compound & space group & case & method & remark & result \\
\hline
cubic titanium mononitride & Fm-3m & unsupported nanowire of diameter 1.58 nm with its axis along [110], made, 62 atoms per unit cell, composition Ti31N31 & RPBE on rescaled r2SCAN geometries & this method missed its lab check on elements' work functions & work function 3.92 eV \\
magnesia & - & Pt_Mg, N↑ − N↓ equivalent to 1 μB at q = -1 and 0 μB at q = -2 & r2SCAN meta-GGA & one vibration describes it poorly; such values missed their lab check & Huang–Rhys factor for lattice relaxation after the charge-state change -2 → -1, evaluated in charge state -1 120; ħω_eff, charge state q = -1, along the -1/-2 configuration coordinate 16 meV; Huang–Rhys factor for lattice relaxation after the charge-state change -1 → -2, evaluated in charge state -2 88; ħω_eff, charge state q = -2, along the -1/-2 configuration coordinate 18 meV; PL band width W(0 K) for hole capture by the -2 state 0.51 eV \\
bare α-Al2O3(0001) & - & N atom (bonded to 2 C and Ta, and to Al of the surface; one of 2 alike) of intact adsorbed Ta(NtBu)(NEt2)3, coverage 0.73 per nm² & PBEsol ΔSCF on r2SCAN+rVV10 geometries & its lab check passed, but had no case like this; partly dissociated, with a bond stretched by over 18% & E_B(N 1s) (adsorbate-free surface E_vac = 0, calibrated to one experimental line) 403.27 eV \\
Cl_O in amorphous In-Ga-Zn-O (In:Ga:Zn = 2:1:2) & - & where the removed O had bonds to Zn (1.88 Å), Ga (2.07 Å) and In (2.16 and 2.34 Å) & DD-PBE0 & a learned potential made the glass; not checked against measurements; one site in one model; one of its charges may have a lower form; includes a lasting rearrangement of the glass & transition level (−1/+1) below E_c -0.29 eV \\
diffusion of the interstitial C along the coincidence interface of Al3Sc(111) with N-terminated WC-type TaN(0001) & - & 1:4 lattice match, 0° rotation, strains of -1.6% and -1.6% in TaN & RPBE & the same calculation in r2SCAN missed its lab check; an idealized interface & E_seg relative to the same defect in bulk Al3Sc (negative = bound) -0.08 eV \\
cubic Mg3CdTe4 & P-43m & Co_i, ordered alloy, chemical potentials referenced to the elemental phases & rev-vdW-DF2 with HSE06 band edges & a lower state may be missing; not checked against measurements & defect formation energy E^f for a mid-gap Fermi level 2.30 eV; stable charge state q at midgap E_F 1 e \\
trigonal Ni2Al3 & P-3m1 & vacancy-assisted Ge migration, begun from Ge on an Ni site and an Ni vacancy, lowest pair configuration with Ge relocated to an Al site & RPBE on r2SCAN geometries & not checked against measurements; the host rearranges differently round the pair and the lone vacancy & E_b(solute–vacancy), with E_b > 0 for attraction 0.28 eV \\
Al(CH3)3 adsorbate on gamma-TiAl(110) (Al termination) precovered with Cl at 8.8 nm⁻² & - & lateral cell area: 1.37 nm² & rev-vdW-DF2 & the surface itself rearranges; the layer rearranges into a lower form than its reference; an adsorbed state may be short-lived; the layer has a lower arrangement that the search missed; the search may have missed a lower arrangement of the layer; may include a further rebuilding of the surface; the layer is metastable & net Bader charge of the adsorbate 0.06 e; work function shift upon adsorption -0.45 eV; highest adsorbate normal-mode frequency (harmonic approximation) 3071 cm-1 \\